Calculated properties

Q: What does PBE+D3(BJ) give for AlB3N4 in #8?
A: The energy of mixing from BN and AlN in the P63mc structure is 281.5 meV/atom.